Simulation summary

DFT (PBEsol) gives a (10-1)-oriented surface of monoclinic AgIrNd2 in #11 a surface energy σ of 0.95 J/m2. r2SCAN meta-GGA predicts that a (100)-oriented surface of cubic AlIrTiLi in #216 has a surface energy σ of 1.94 J/m2. r2SCAN meta-GGA gives a (100)-oriented surface of cubic BiLa3O6 in #199 a surface energy σ of 1.22 J/m2. r2SCAN meta-GGA gives a (011)-oriented surface of orthorhombic Y3GeO7 in #20 a surface energy σ of 0.86 J/m2. r2SCAN meta-GGA gives a (100)-oriented surface of cubic Al4YLa in #216 a surface energy σ of 1.33 J/m2. r2SCAN+D4 predicts that the (001) surface of orthorhombic GeS in Pnma has a surface energy σ of 0.33 J/m2. r2SCAN+rVV10 predicts that a (11-20)-oriented surface of hexagonal ordered Ga0.75Al0.25Se in #186 has a surface energy σ of 0.85 J/m2. r2SCAN meta-GGA predicts that the (101) surface of Li4SrPt in Pmma has a surface energy σ of 0.46 J/m2. r2SCAN meta-GGA predicts that a (100)-oriented surface of monoclinic SnBeAsP in #9 has a surface energy σ of 0.95 J/m2. r2SCAN+rVV10 predicts that the (103) surface of BiSc3Te2 in Immm has a surface energy σ of 0.54 J/m2. DFT (PBEsol) predicts that the (001) surface of ScTiO in P4/nmm has a surface energy σ of 1.12 J/m2. r2SCAN meta-GGA predicts that a (10-13)-oriented surface of trigonal Cu2OsHf3 in #164 has a surface energy σ of 2.05 J/m2.